Formula & Functional & Remark & 200 °C forward rate constant, log10(k/s⁻¹) & 300 °C forward rate constant, log10(k/s⁻¹) & 400 °C forward rate constant, log10(k/s⁻¹) & log10 of the reverse rate coefficient in s⁻¹ per surface site at 300 °C, for unit coverages of the reacting species \\
\hline
surface reaction SiH(ads) → H(ads) + Si(ads) on Ru(10-11) & harmonic transition-state theory on rev-vdW-DF2 & this method missed its lab check on barriers; the saddle is mainly another motion than the bond's breaking & 8.1 & 9.0 & 9.6 & 5.8 \\